At the ωB97M-V//ωB97X-D3(BJ) level, I atom loss from the rearranged gas-phase NiI₂⁺ ion to give NiI⁺ (remark: not checked against measurements; includes a large, rough spin-orbit shift; a ground state's spin is unsure; the ion may have a lower form) shows a reaction energy for dissociation at 0 K of 1.34 eV.
At the LDA on r2SCAN geometries level, glide on (111) with slip vector 1/6[112̄] in ZnSe (F4̄3m) (glide-set plane, 2% in-plane biaxial tension) (remark: not checked against measurements) shows an unstable stacking fault energy γ_usf with relaxation only normal to the slip plane of 747 mJ/m² and a γ-surface energy at the full slip vector, atoms relaxed only perpendicular to the slip plane of 29.1 mJ/m².